Calculated properties

Task: estimate the DFT-PBEsol result for Li2CuTaS4 (Pc).
Answer: me* 1.25 m₀

Task: estimate the HSEsol result for orthorhombic KGaTe2 (Cccm).
Answer: me* 0.90 m₀